Relaxed structures from a DFT study of the reaction P-O + CH3OH → P-OCH3 + H-O of one molecule with one P-O bond in borophosphosilicate glass with three B and two P to 14 Si (modelled as Si28B6P4O75)

They can include metastable forms, forms that only their symmetry keeps from distorting, and reference structures, such as a clean host or a free molecule. Many lattices were held, and may come from another functional. Learned potentials proposed many of the starting structures, and made any amorphous part.

A cell of the film with the gas or its products, at a minimum along the reaction's path (6 B, 1 C, 4 H, 76 O, 4 P and 28 Si atoms), relaxed in r2SCAN+rVV10:
119
Lattice="11.586 -0.1033 0.2494 -0.1051 11.793 0.2544 0.2481 0.2535 11.7058" pbc="T T T"
O -0.02 9.56 0.241
O 8.371 1.105 0.383
Si 7.249 2.29 0.417
O 0.206 6.627 0.417
Si 1.791 6.848 0.643
O 2.131 8.463 0.637
O 1.847 10.914 0.94
O 5.868 1.675 1.027
O 9.608 7.899 1.08
Si 5.425 10.271 1.186
O 7.014 10.619 1.241
O 7.762 3.536 1.284
B 6.195 7.687 1.269
O 5.282 8.695 1.523
Si 10.495 6.632 1.611
O 9.61 5.318 1.766
O 11.512 0.575 1.875
O 2.344 6.227 2.016
Si 1.212 11.721 2.213
O 2.396 1.04 2.323
O 9.992 2.712 2.312
Si 8.947 3.946 2.31
O 6.661 6.966 2.33
O 4.752 11.248 2.301
Si 5.428 0.951 2.405
Si 10.398 1.248 2.834
O 9.166 0.175 2.928
O 11.224 6.979 3.072
B 3.011 1.827 3.235
O 4.372 1.851 3.233
O 6.692 0.927 3.391
O 0.928 10.672 3.404
O 4.479 6.243 3.509
Si 2.875 6.349 3.543
H 8.264 8.421 3.708
O 8.253 4.13 3.752
Si 5.903 6.926 3.785
Si 7.953 0.17 4.004
O 2.317 2.584 4.114
O 2.434 7.798 4.138
H 9.941 8.759 4.135
O 10.911 1.41 4.386
O 10.881 4.823 4.409
P 10.733 6.269 4.394
O 9.255 6.786 4.44
C 9.042 8.213 4.436
O 5.759 8.406 4.422
O 2.323 5.174 4.515
B 1.272 10.37 4.682
O 7.428 10.459 4.657
O 6.721 6.035 4.827
Si 7.571 4.696 5.094
H 2.476 7.826 5.108
Si 2.661 3.744 5.194
O 2.452 10.8 5.211
O 8.473 0.994 5.303
H 8.747 8.507 5.442
Si 6.249 9.609 5.37
O 0.356 9.677 5.431
O 6.583 3.549 5.639
O 4.218 3.763 5.623
O 11.456 6.979 5.562
O 5.028 10.629 5.627
Si 9.98 1.42 5.711
B 5.363 3.153 6.07
O 8.645 5 6.283
Si 0.251 8.317 6.275
Si 3.59 10.696 6.354
O 10.031 2.784 6.539
O 1.73 3.417 6.487
O 10.544 0.264 6.717
O 6.814 8.984 6.752
O 1.691 7.905 6.868
O 3.605 0.197 7.027
O 5.337 2.124 6.963
Si 9.452 4.066 7.315
O 3.474 9.386 7.289
O 0.894 1.151 7.735
B 2.689 8.371 7.701
O 10.73 8.365 7.676
Si 4.314 1.338 7.923
Si 1.65 2.601 7.879
O 10.746 4.845 7.982
P 11.058 0.421 8.193
Si 7.201 9.244 8.295
O 8.696 9.887 8.388
O 3.114 2.284 8.46
O 8.43 3.654 8.483
O 5.879 4.393 8.818
Si 10.192 9.419 8.773
O 11.215 10.706 8.796
O 0.791 3.47 8.944
O 3.619 5.169 8.923
O 2.951 7.72 8.85
O 6.057 10.192 8.921
O 1.055 5.906 8.978
O 10.197 1.125 9.131
O 7.278 7.856 9.103
O 5.133 0.751 9.171
B 4.947 5.293 9.25
P 11.537 4.684 9.341
Si 7.345 4.154 9.542
Si 2.566 6.286 9.479
O 5.306 6.374 10.026
Si 5.868 11.333 10.054
O 7.758 5.567 10.245
O 10.264 8.726 10.231
Si 6.829 6.888 10.307
O 2.127 10.22 10.284
O 10.723 4.727 10.541
O 7.374 11.745 10.486
O 7.12 3.019 10.642
O 2.698 6.367 11.081
O 5.116 10.8 11.394
O 6.871 7.687 11.703
Si 10.314 9.312 11.739
P 1.751 9.998 11.669
O 9.508 10.694 11.769
Si 8.216 11.638 11.866

A cell of the film after the reaction (6 B, 1 C, 4 H, 76 O, 4 P and 28 Si atoms), relaxed in r2SCAN+rVV10:
119
Lattice="11.586 -0.1033 0.2494 -0.1051 11.793 0.2544 0.2481 0.2535 11.7058" pbc="T T T"
O 8.389 0.993 0.367
Si 7.278 2.189 0.397
O 0.199 6.471 0.376
Si 1.774 6.732 0.624
O 2.028 8.367 0.796
O 1.8 10.844 0.861
O 5.88 1.574 0.974
O 9.6 7.773 0.984
B 6.14 7.62 1.243
Si 5.391 10.213 1.159
O 6.986 10.532 1.215
O 7.768 3.416 1.3
O 5.223 8.634 1.475
Si 10.48 6.523 1.555
O 9.589 5.222 1.752
O 11.472 0.45 1.884
O 2.351 6.045 1.96
Si 1.203 11.637 2.166
O 2.349 0.989 2.269
O 10.007 2.639 2.344
Si 8.94 3.857 2.323
O 6.591 6.904 2.312
O 4.722 11.185 2.284
Si 5.4 0.894 2.362
Si 10.384 1.16 2.846
O 9.123 0.127 2.932
O 11.2 6.926 3.008
B 2.974 1.822 3.14
O 4.334 1.83 3.134
H 1.993 8.363 3.203
O 1.02 10.53 3.333
O 6.638 0.879 3.381
Si 2.809 6.326 3.503
O 4.41 6.275 3.564
H 8.237 8.398 3.649
O 8.228 4.062 3.754
Si 5.867 6.899 3.785
O 2.291 7.809 3.941
Si 7.912 0.157 4.009
O 2.287 2.639 3.971
H 9.914 8.74 4.078
O 10.912 1.296 4.397
O 10.856 4.807 4.397
P 10.711 6.253 4.355
O 9.231 6.767 4.391
C 9.015 8.194 4.379
O 5.784 8.395 4.388
O 2.264 5.205 4.538
B 1.294 10.361 4.665
O 7.428 10.452 4.707
O 6.689 5.982 4.801
Si 2.621 3.735 5.124
Si 7.535 4.643 5.085
O 2.435 10.874 5.191
O 8.433 1.042 5.268
H 8.722 8.491 5.384
Si 6.23 9.587 5.368
O 0.372 9.689 5.411
O 4.183 3.736 5.542
O 11.446 6.996 5.488
O 6.543 3.507 5.65
O 5.003 10.609 5.586
Si 9.952 1.387 5.703
B 5.304 3.097 6.01
Si 0.176 8.327 6.24
O 8.623 4.956 6.257
Si 3.567 10.613 6.323
O 1.704 3.324 6.404
O 10.071 2.763 6.505
O 10.415 0.212 6.737
O 5.229 2.021 6.846
O 6.759 8.946 6.754
O 1.454 7.906 7.083
O 3.435 9.206 7.08
Si 9.47 4.043 7.277
O 3.495 11.802 7.384
O 10.512 8.401 7.494
B 2.656 8.24 7.618
O 0.837 1.075 7.656
Si 1.607 2.52 7.802
Si 4.279 1.254 7.892
O 10.755 4.845 7.937
P 11.003 0.361 8.185
Si 7.108 9.205 8.305
O 3.06 2.191 8.398
O 8.584 9.878 8.446
O 8.472 3.6 8.453
O 3.12 7.514 8.661
Si 10.094 9.374 8.707
O 5.908 4.271 8.813
O 11.15 10.64 8.772
O 0.751 3.397 8.86
O 5.955 10.155 8.913
O 3.628 4.979 8.987
O 1.097 5.819 8.963
O 7.18 7.805 9.091
O 5.141 0.769 9.16
O 10.199 1.074 9.165
P 11.545 4.635 9.293
B 4.959 5.136 9.278
Si 2.622 6.189 9.425
Si 7.39 4.085 9.522
Si 5.822 11.31 10.04
O 5.303 6.219 10.058
O 10.238 8.616 10.132
O 7.781 5.518 10.201
Si 6.803 6.806 10.293
O 2.206 9.933 10.298
O 10.728 4.67 10.491
O 7.339 11.682 10.467
O 7.197 2.95 10.626
O 2.726 6.41 11.017
O 5.068 10.788 11.382
Si 10.284 9.193 11.645
O 6.839 7.608 11.688
P 1.73 9.858 11.668
O 9.458 10.561 11.702
O 0.192 9.73 11.849
Si 8.194 11.538 11.834
